Calculated properties

[HSE06] YAlTe3 in R3m, #160: calculated minimum direct band gap = 1.25 eV
[HSE06] Na2TiN2 in P42/mcm: enthalpy of formation = -0.69 eV atom⁻¹